Computed values

Task: estimate the transition-state theory on HSE06-D3(BJ)//r2SCAN+rVV10 result for the reaction MoCl5 → MoCl4* + Cl* at a full inhibitor layer of FC6H4NH2 (bound by FC6H4NH2 + OH* → C6H5NF* + H2O; 3.6 per nm²), less one molecule per cell, on amorphous Al$_2$O$_3$ film surface with an areal OH density of 7.2/nm² (A = 1.11 nm², P = 10 Pa) (remark: not checked against measurements; an unconfirmed saddle; one patch of a glass that a learned potential made; the slab has a lower form; with estimated vibrations).
Answer: log10 of the rate constant of the reaction from the adsorbed state in s⁻¹ (400 °C) 7.0

Task: estimate the transition-state theory on optB88-vdW//r2SCAN+rVV10 result for the reaction Ge2H6 → Ge2H5* + H* (with the H going to the surface's O) on amorphous HfO$_2$ film surface with an areal OH density of 6.7/nm² (A = 1.19 nm², P = 10 Pa) (remark: r2SCAN+rVV10 missed its lab check on sticking probabilities; one patch of a glass that a learned potential made; other bonds change too; with estimated vibrations).
Answer: log10 of the rate constant of the reaction from the adsorbed state in s⁻¹ (250 °C) 4.6

Task: estimate the transition-state theory on HSE06-D3(BJ)//r2SCAN+rVV10 result for the reaction [C6H5O3P]H* + Ru(EtCp)2 → [C6H5O3P]Ru(EtCp)* + EtCpH (Ru(EtCp)2 = bis(ethylcyclopentadienyl)ruthenium) at a full inhibitor layer of phenylphosphonic acid (bound by PhPO3H2 + OH* → PC6H6O3* + H2O; 3.4 per nm²), less one molecule per cell, on amorphous SiO$_2$ film surface with an areal OH density of 4.1/nm² (A = 1.45 nm², P = 10 Pa) (remark: not checked against measurements; an unconfirmed saddle; one patch of a glass that a learned potential made; the slab has a lower form; with estimated vibrations).
Answer: log10 of the rate constant of the reaction from the adsorbed state in s⁻¹ (250 °C) -16.0

Q: What does transition-state theory on HSE06-D3(BJ)//r2SCAN+rVV10 give for the reaction Si-H* + HfCp(NMe2)3 → Si-NMe2* + HfH(C5H5)(NMe2)2 (HfCp(NMe2)3 = (cyclopentadienyl)tris(dimethylamido)hafnium) on Si0.5Ge0.5(100)-(2×1), with one H on each dimer atom (1.22 nm² cell, gas at 10 Pa) (remark: r2SCAN+rVV10 missed its lab check on sticking probabilities; one random arrangement of the alloy; with estimated vibrations)?
A: The log10 of the rate constant of the reaction from the adsorbed state in s⁻¹ (250 °C) is 3.1.

Q: What does transition-state theory on optB88-vdW//r2SCAN+rVV10 give for the reaction [C4H9S]* + InMe3 → Me* + [C4H9S]InMe2* (InMe3 = trimethylindium) at a full inhibitor layer of butanethiol (bound by BuSH → C4H9S* + ½ H2; 5.9 per nm²), less one molecule per cell, on clean Mo(110) surface (A = 1.54 nm², P = 10 Pa) (remark: not checked against measurements; from a constrained structure, not a true saddle; the top may be a constrained point on the way into the layer; with estimated vibrations)?
A: The log10 of the rate constant of the reaction from the adsorbed state in s⁻¹ (250 °C) is 3.9.

Task: estimate the transition-state theory on rev-vdW-DF2//r2SCAN+rVV10 result for the reaction Ru(tmm)(CO)3 → C7H5O3Ru* + H* (by C-H scission; Ru(tmm)(CO)3 = tricarbonyl(trimethylenemethane)ruthenium) at a full inhibitor layer of butanoic acid (bound by nPrCOOH → C4H7O2* + ½ H2; 6.3 per nm²) on bare Ru(0001) (1.57 nm² cell, gas at 10 Pa) (remark: not checked against measurements; from a constrained structure, not a true saddle; the inhibitors move aside, over an unknown barrier; with estimated vibrations).
Answer: log10 of the rate constant of the reaction from the adsorbed state in s⁻¹ (250 °C) -57.6

Task: estimate the transition-state theory on optB88-vdW//r2SCAN+rVV10 result for the reaction Ru(EtCp)2 → Ru(EtCp)* + EtCp* (Ru(EtCp)2 = bis(ethylcyclopentadienyl)ruthenium) at a full inhibitor layer of butyltrihydroxysilane (bound by Si(nBu)(OH)3 → SiC4H11O3* + ½ H2; 5.4 per nm²), less one molecule per cell, on clean Cu(111) surface (A = 1.48 nm², P = 10 Pa) (remark: not checked against measurements; a surface atom is drawn up, over an unknown barrier; from a constrained structure, not a true saddle; the inhibitors move aside, over an unknown barrier; the reference layer relaxed to a lower form; with estimated vibrations).
Answer: log10 of the rate constant of the reaction from the adsorbed state in s⁻¹ (250 °C) -20.0

Task: estimate the transition-state theory on optB88-vdW//r2SCAN+rVV10 result for the reaction N-[C6H12BO2]* + Ru(EtCp)2 → N-Ru(EtCp)* + [C6H12BO2]EtCp (Ru(EtCp)2 = bis(ethylcyclopentadienyl)ruthenium) at a full inhibitor layer of pinacolborane (bound by HBpin + H* → BC6H12O2* + H2; 1.7 per nm²) on amorphous Si$_3$N$_4$ film surface with NH$_2$ and NH site densities of 4.3 and 4.3 nm⁻², respectively (A = 1.16 nm², P = 10 Pa) (remark: not checked against measurements; from a constrained structure, not a true saddle; its edge-sharing tetrahedra may be unusually reactive; one patch of a glass that a learned potential made; the slab has a lower form; with estimated vibrations).
Answer: log10 of the rate constant of the reaction from the adsorbed state in s⁻¹ (250 °C) -45.0

Task: estimate the transition-state theory on rev-vdW-DF2//r2SCAN+rVV10 result for the reaction MoCl5 → MoCl4* + Cl* at a full inhibitor layer of ethanol (bound by EtOH + OH* → C2H5O* + H2O; 3.4 per nm²), less one molecule per cell, on a-WO$_3$ with 4.1 OH/nm² (W native oxide model) (A = 1.46 nm², P = 10 Pa) (remark: not checked against measurements; a lower path may exist; one patch of a glass that a learned potential made; the top may be a constrained point on the way into the layer; with estimated vibrations).
Answer: log10 of the rate constant of the reaction from the adsorbed state in s⁻¹ (400 °C) 9.9

Q: What does transition-state theory on HSE06-D3(BJ)//r2SCAN+rVV10 give for the reaction O-[C6H11]* + MoO2Cl2 → O-MoOCl2(O[C6H11])* at a full inhibitor layer of 3-hexyne (bound by hexyne + H* → C6H11*; 2.8 per nm²) on wz-CoO(0001) with 5.7 bridging OH nm⁻², as a model of the native oxide on cobalt (A = 1.40 nm², P = 10 Pa) (remark: not checked against measurements; an unconfirmed saddle; its electronic state is in doubt; with estimated vibrations)?
A: The log10 of the rate constant of the reaction from the adsorbed state in s⁻¹ (400 °C) is 1.5.

Q: What does transition-state theory on optB88-vdW//r2SCAN+rVV10 give for the reaction O-H* + Ru(PhEt)(Et-chd) → O-Ru(Et-chd)(PhEt·H)* (Ru(PhEt)(Et-chd) = (1-ethyl-1,4-cyclohexadiene)(ethylbenzene)ruthenium) on O-covered TiN(111) (1 ML O in the sites the next N layer would occupy), 1/3 of the O carrying H (A = 0.93 nm², P = 10 Pa) (remark: r2SCAN+rVV10 missed its lab check on sticking probabilities; a higher saddle may lie on the way; a structure isn't fully relaxed; crowded by its periodic images; with estimated vibrations)?
A: The log10 of the rate constant of the reaction from the adsorbed state in s⁻¹ (250 °C) is -2.2.

Task: estimate the transition-state theory on HSE06-D3(BJ)//r2SCAN+rVV10 result for the reaction [C6H6N]* + HfCl4 → Cl* + [C6H6N]HfCl3 at a full inhibitor layer of aniline (bound by aniline + OH* → C6H6N* + H2O; 4.9 per nm²), less one molecule per cell, on hydroxylated wurtzite ZnO(0001), with 5.6 bridging OH per nm² (1.44 nm² cell, gas at 10 Pa) (remark: not checked against measurements; from a constrained structure, not a true saddle; the constraint may raise the top; the polar slab has an unscreened field; with estimated vibrations).
Answer: log10 of the rate constant of the reaction from the adsorbed state in s⁻¹ (250 °C) 1.0

Q: What does transition-state theory on optB88-vdW//r2SCAN+rVV10 give for the reaction Hf(NMe2)4 → Hf(NMe2)3* + NMe2* (Hf(NMe2)4 = tetrakis(dimethylamido)hafnium) at a full inhibitor layer of butanethiol (bound by BuSH → C4H9S* + H*; 4.4 per nm²) on unpassivated (010)-oriented NiSi (Pnma axes, with b the smallest lattice constant) (A = 1.13 nm², P = 10 Pa) (remark: not checked against measurements; crowded by its periodic images; from a constrained structure, not a true saddle; the slab has a lower form; with estimated vibrations)?
A: The log10 of the rate constant of the reaction from the adsorbed state in s⁻¹ (250 °C) is -35.7.

Q: What does transition-state theory on rev-vdW-DF2//r2SCAN+rVV10 give for the reaction HfCl4 → HfCl3* + Cl* at a full inhibitor layer of pinacolborane (bound by HBpin → BC6H12O2* + ½ H2; 2.7 per nm²), less one molecule per cell, on clean W(110) surface (A = 1.48 nm², P = 10 Pa) (remark: not checked against measurements; the inhibitors move aside, over an unknown barrier; with estimated vibrations)?
A: The log10 of the rate constant of the reaction from the adsorbed state in s⁻¹ (250 °C) is 10.8.

Task: estimate the transition-state theory on HSE06-D3(BJ)//r2SCAN+rVV10 result for the reaction [C6H5N]H* + Ru(EtCp)2 → [C6H5N]Ru(EtCp)* + EtCpH (Ru(EtCp)2 = bis(ethylcyclopentadienyl)ruthenium) at a full inhibitor layer of aniline (bound by aniline + OH* → C6H6N* + H2O; 4.3 per nm²), less one molecule per cell, on amorphous InGaZnO$_4$ film surface with an areal OH density of 6.9/nm² (A = 1.16 nm², P = 10 Pa) (remark: not checked against measurements; a higher saddle may lie on the way; crowded by its periodic images; one patch of a glass that a learned potential made; the slab has a lower form; with estimated vibrations).
Answer: log10 of the rate constant of the reaction from the adsorbed state in s⁻¹ (250 °C) -31.8

Q: What does transition-state theory on optB88-vdW//r2SCAN+rVV10 give for the reaction MoH(C5H5)2* + H2 → MoH2(C5H5)* + CpH on amorphous TiO$_2$ with adsorbed O-MoH(C$_5$H$_5$)$_2$* (OH density 4.1 per nm²) from the reaction of molybdenocene dihydride with O-H* that releases H$_2$ (A = 1.46 nm², P = 10 Pa) (remark: not checked against measurements; a lower path may exist; one patch of a glass that a learned potential made; the adsorbed and transition states count from slightly different forms of the surface; the reference surface relaxed to a lower form; the surface rearranged as it relaxed; with estimated vibrations)?
A: The log10 of the rate constant of the reaction from the adsorbed state in s⁻¹ (250 °C) is -5.9.

Task: estimate the transition-state theory on optB88-vdW//r2SCAN+rVV10 result for the reaction Ru(EtCp)2 → C14H17Ru* + H* (by C-H scission; Ru(EtCp)2 = bis(ethylcyclopentadienyl)ruthenium) at a full inhibitor layer of butylphosphonic acid (bound by BuPO3H2 → PC4H10O3* + ½ H2; 5.4 per nm²) on bare Co(0001) (1.47 nm² cell, gas at 10 Pa) (remark: not checked against measurements; a structure isn't fully relaxed; a surface atom is drawn up, over an unknown barrier; from a constrained structure, not a true saddle; the inhibitors move aside, over an unknown barrier; with estimated vibrations).
Answer: log10 of the rate constant of the reaction from the adsorbed state in s⁻¹ (250 °C) -39.9

Q: What does transition-state theory on rev-vdW-DF2//r2SCAN+rVV10 give for the reaction Ru(tmm)(CO)3 → Ru(tmm)(CO)2* + CO (Ru(tmm)(CO)3 = tricarbonyl(trimethylenemethane)ruthenium) at a full inhibitor layer of ethanol (bound by EtOH + OH* → C2H5O* + H2O; 3.4 per nm²) on native oxide of molybdenum, modeled as amorphous MoO$_3$ with 4.1 OH per nm² (A = 1.46 nm², P = 10 Pa) (remark: not checked against measurements; from a constrained structure, not a true saddle; one patch of a glass that a learned potential made; with estimated vibrations)?
A: The log10 of the rate constant of the reaction from the adsorbed state in s⁻¹ (250 °C) is -3.1.

Q: What does transition-state theory on rev-vdW-DF2//r2SCAN+rVV10 give for the reaction Hf(NMe2)4 → C8H23HfN4* + H* (by C-H scission; Hf(NMe2)4 = tetrakis(dimethylamido)hafnium) at a full inhibitor layer of butanethiol (bound by BuSH → C4H9S* + ½ H2; 6.5 per nm²), less one molecule per cell, on clean (110) surface of NiAl (A = 0.92 nm², P = 10 Pa) (remark: not checked against measurements; a lower path may exist; a surface atom is drawn up, over an unknown barrier; from a constrained structure, not a true saddle; the reference layer relaxed to a lower form; with estimated vibrations)?
A: The log10 of the rate constant of the reaction from the adsorbed state in s⁻¹ (250 °C) is -35.2.